DFT results

Zr3PdCu2Al3 [P31m], neutral antisite Zr on the Cu sublattice (Zr_Cu), 27-atom simulation cell, with respect to the elemental phases; SevenNet-0 (machine-learned potential); E_f: 1.68 eV
SrSn5 [Immm], (010) surface plane, 13.9 Å thick; TASK (remark: doubtful); average DOS within approximately ±0.2 eV of the Fermi level: 0.472 states/eV per atom
Pb3Se2Te [P2/m], (110) surface, 11.4 Å film; HSEsol; IP: 5.02 eV
Cr2Hf2C3 [C2/m]; HSE03; calculated energy gap: 0.00 eV
Y3Ag3Ga8 [C2/m], Lu substituting for Y (17-fold site), 1 in 6; AM05; average DOS within approximately ±0.4 eV of the Fermi level: 0.285 states/eV per atom
CuPt-ordered GaP0.5As0.5, (11-20) surface plane, 7.8 Å thick; LDA; electron affinity χ: 4.35 eV
GaAl6P2As5 [Imm2], neutral Al vacancy (V_Al) (site 1 of 6), 28-atom simulation cell, with respect to the elemental phases; LDA (remark: doubtful: it includes the strain energy of another functional's geometry); E_f: 3.71 eV
Pb4SnSSe4 [R3m], (11-20) surface, 8.5 Å film; TASK; electron affinity χ: 2.58 eV
SrTl [Pm-3m], (110) surface plane, 11.4 Å thick; r2SCAN; calculated energy gap: 0.00 eV
RbBaRhF6 [F-43m]; HSE06; calculated maximum bandgap in the neighbourhood of the Fermi energy: 4.642 eV; calculated gap between the highest occupied and lowest unoccupied levels: 4.642 eV
Ga3N2P [R3], neutral O interstitial, 24-atom cell; evGW0@PBEsol; calculated maximum bandgap in the neighbourhood of the Fermi energy: 1.389 eV; calculated gap between the highest occupied and lowest unoccupied levels: 1.389 eV
ordered CuCoCl3I0.5Br0.5 [P1]; r2SCAN; calculated energy gap: 0.00 eV
HoNiBi [F-43m]; HSE06; average DOS within approximately ±0.2 eV of the Fermi level: 1.728 states/eV per atom; spin polarisation near the Fermi level: -82.84 %; largest local spin magnetic moment μ_spin: 3.500 μB
ScNiC2, thin film exposing the (100) face, ~8 Å thick, outermost Ni replaced by Cu; HISS; net magnetization: 0.06 μ_B/atom
CaZnO2 [Pnma], Ag substituting for Ca, 1 in 8; PBEsol; calculated maximum bandgap in the neighbourhood of the Fermi energy: 1.360 eV; calculated gap between the highest occupied and lowest unoccupied levels: 0.149 eV
Ge2Si2C [Cm], (010) surface plane, 3.6 Å thick; vdW-DF3-opt1; electron affinity χ: 4.31 eV
FePd6Au5 [Cmmm], (010) surface plane, 11.9 Å thick; SevenNet-0 (machine-learned potential); surface energy: 1.05 J m-2
CaMgAg5 [I-4m2]; PBEsol; formation enthalpy: -0.22 eV/atom
CuHg2GaSe4 [I-42m], neutral antisite Cu on the Ga sublattice (Cu_Ga), 32-atom simulation cell; r2SCAN+rVV10 (remark: doubtful); total spin moment m_s of the cell: 0.309 μB; largest local spin magnetic moment μ_spin: 0.035 μB
KNaTeBr6 [P312]; LDA; calculated energy gap: 2.53 eV
Ti3Co2Cu [P4/mmm], (110) surface, 8.3 Å film; r2SCAN (remark: doubtful); average DOS within approximately ±0.2 eV of the Fermi level: 0.781 states/eV per atom; largest local spin magnetic moment μ_spin: 1.279 μB
Ba2TeSe [P4/mmm]; r2SCAN; ΔE_mix vs. Pm-3m BaTe and Pm-3m BaSe: 35.41 meV per atom
In4Al3N7 [I-4m2], substitutional Ti on the In site (Ti_In) (site 1 of 2), 25% Ti substitution; r2SCAN; length of lattice vector a: 3.297 angstrom; lattice parameter c: 32.86 angstrom; ⟨d⟩ from the doped site to its 4 NNs: 1.973 angstrom; ΔV/V (per-atom volumes): -3.018 %
Sr2MgAu [P4/mmm], (110) surface plane, 13.4 Å thick; r2SCAN; E_vac − E_F: 2.61 eV